Computed values

HfO2 + 6.25 at.% Nd (cation basis), orthorhombic Pbca, antipolar, with 1.56% of O sites empty to balance the dopant charge, polar-phase (001) in-plane lattice, ε∥ = 0%, this phase in its lowest-energy epitaxial orientation, single quasirandom Hf30Nd2O63 supercell by r2SCAN+rVV10 -> mean Bader charge of Nd 2.21 e, mean Bader charge of Hf 2.73 e, mean Bader charge of O -1.37 e